According to PBE, WMoSi4(100) surface (space group Cmmm) (film 9.1 angstroms in thickness) has a vacuum work function of 4.3 eV.
According to LDA, In2GaSb3 (space group Pm) (remark: doubtful: it includes the strain energy of another functional's geometry) has a formation energy of -0.1 eV/atom.